DFT results

KYOS [Pmm2], neutral Y-on-K antisite, 32-atom cell
functional: DFT (PBEsol)
average displacement of first-nearest-neighbor atoms away from the defect site: -0.390 Å
largest displacement of a host atom: 0.448 Å

indium sesquioxide(010) [Pbcn, #60], film 8.4 angstroms in thickness
functional: DFT (PBE)
ionization potential (IP): 6.3 eV
experiment: In2O3 (Ia-3): ionisation energy = 8.15 eV